Calculations on a 2-atom Pt cluster on the bare RuO2(110) surface (most favorable stacked or standing-up configuration) with DFT-PBEsol (remark: includes a change of the slab's own moment; the slab's magnetism may be an artefact; the heaped form may be barely stable, or a saddle) yield a shortest Pt-Pt distance in the cluster of 2.31 angstrom, a minimum distance to surface O atoms of 2.05 angstrom, a net atomic charge summed over the cluster, Bader method of 0.06 e, a total Hirshfeld spin moment of the cluster of 1.0 μ_B and an energy to detach the cluster from the support with its shape held frozen (positive if bound) of 2.75 eV.
With r2SCAN+rVV10, we obtain for initially bare α-Al2O3(1-102), after adsorbing 0.8 HBr per nm² (1.22 nm² cell) (remark: from a provisional projection) an initial mean ICOHP of intact Al–O backbonds, surface Al later bonded to 1 added Br of -5.00 eV and a final-state average ICOHP of the unbroken back bonds to O of surface Al atoms having 1 added Br neighbours of -4.07 eV.
With optB88-vdW//rev-vdW-DF2, we obtain for the reaction SiI* → I* + Si* on Si/Ti-terminated Ti5Si3(0001) (remark: the same calculation in rev-vdW-DF2 missed its lab check; the program warned about an electronic state; the saddle is mainly another motion than the bond's breaking) an energy barrier for the surface reaction from the adsorbed initial state of 0.53 eV.
With ωB97M-V/SMD//B3LYP-D4, we obtain for the second transition state in the aqueous cleavage of the Si-O bond of Si(CH3)F2-OSiH3 (a cluster model of a low-k organosilicate) by OH⁻ (3 further explicit waters, etchant at 1 mol/L, associative path; at this point: Si-O breaks) a Wiberg bond index of the Si–O bond to the leaving group of 0.10, an IAO partial charge of the central Si of 1.92 e and an IAO charge on the leaving O of -1.04 e.
Calculations on N_P-P_In in InP (charge 0, C3v symmetry, local vibrational mode: the highest of 7 found about its light atoms, 2-fold degenerate) with RPBE at r2SCAN's lattice (remark: further local modes may be missing) yield a harmonic mode frequency ω (64-site supercell, Brillouin zone sampled at one point) of 541 cm-1.
With ωB97M(2) with measured sublimation enthalpies, we obtain for the reaction MoCp(CO)2(NO)(g) + 4 H2(g) → Mo(s) + HCN(g) + 3 CO(g) + 3 CH4(g) (remark: the same calculation in ωB97M-V missed its lab check) an enthalpy of reaction at 298 K of -1.90 eV.
With r2SCAN+rVV10 on r2SCAN geometries, we obtain for cleavage along the (10-10) plane of SiC (P63mc) (wurtzite, cleaved across the 1.77 Å interlayer spacing, mixed Si/C termination on both faces) (remark: not checked against measurements) a Griffith work of fracture after relaxation in a 1×1 in-plane cell (both fracture surfaces together) of 5.69 J/m2, an ideal work of separation W_sep to create two unrelaxed surfaces of 7.17 J/m2 and an ideal cleavage strength (rigid separation, estimated at the opening where the r2SCAN stress peaks) of 55.5 GPa.
Calculations on a Zn atom (bonded to 4 O; 2.20 Å from the defect) at an O vacancy (charge +2; the missing O was bonded to 2 In and 2 Zn; nearest metals Zn at 2.2 Å, In at 2.2 Å, Zn at 2.6 Å, In at 2.6 Å and Ga at 3.3 Å) in amorphous In-Ga-Zn-O (In:Ga:Zn = 5:1:6) with DFT-r2SCAN (remark: not checked against measurements; a learned potential made the glass; without the cell's charged background, about 0.2 eV higher per unit of positive charge; with the core hole its sign may differ) yield an initial-state chemical shift of the Zn 1s binding energy from its mean in the defect-free film of 0.09 eV and an initial-state contribution to the Zn 1s binding energy shift, referenced to the same atom with no defect present of 0.17 eV.